Au5Cu in Cmmm, (010) surface, 12.2 Å film
functional: DFT-PBEsol
remark: doubtful
electronic DOS in a window of about ±0.2 eV centered on the Fermi energy: 0.270 states/eV per atom

Cu3Ni2Mg in No. 166, (0001) face, t_film = 12.5 Å
functional: BEEF-vdW
remark: doubtful
electronic DOS in a window of about ±0.2 eV centered on the Fermi energy: 0.731 states/eV per atom

hcp Co in P63/mmc, (0001) surface, 9.9 Å film
functional: LDA (VWN)
electronic DOS in a window of about ±0.2 eV centered on the Fermi energy: 0.973 states/eV per atom
spin polarization P close to the Fermi level: -63.27 %
largest on-site spin moment: 1.685 μ_B

Hf2TaRu in P4/mmm, (110) surface, 4.5 Å film
functional: DFT (r2SCAN)
electronic DOS in a window of about ±0.2 eV centered on the Fermi energy: 0.909 states/eV per atom